DFT results

Sc3Ti2N5 (C2/m, no. 12)
functional: r2SCAN, from the optical spectrum
intraband plasma frequency: 4.84 eV